1. AlSiP3 in Pnma: r2SCAN density 2.77 g/cm³, energy above competing phases 13 meV/atom, cohesive energy 4.07 eV/atom
2. intermetallic YHfPt6 in P4/mmm: r2SCAN density 17.97 g/cm³, energy above competing phases -4 meV/atom, cohesive energy 6.69 eV/atom, states at Fermi level 0.40 per eV per atom
3. intermetallic YGa3 in P63/mmc: r2SCAN density 6.44 g/cm³, energy above competing phases 9 meV/atom, cohesive energy 3.74 eV/atom, states at Fermi level 0.25 per eV per atom
4. spinel CdAl2S4 in Fd-3m: r2SCAN density 3.59 g/cm³, energy above competing phases 23 meV/atom, cohesive energy 4.00 eV/atom; vs experiment: density 3.65 g/cm³ (spinel, high-pressure phase, made at 4.5 GPa and 400 C, X-ray density)